Q: What does HSE give for substitutional As on the P site (AsP) in cubic boron phosphide (neutral)?
A: The As self-force constant (same in all directions) is 23.5 eV/Å².

Task: estimate the HSE result for substitutional As on the N site (AsN) in β-silicon nitride (6h N site, neutral, As relaxed off the site) (remark: its small supercell probably lowers the symmetry).
Answer: minimum principal value of the onsite force-constant tensor Φii of the arsenic atom 9.9 eV/Å², on-site force constant of As along the intermediate principal axis 23.2 eV/Å² and As self-force constant along the stiffest principal axis 34.9 eV/Å²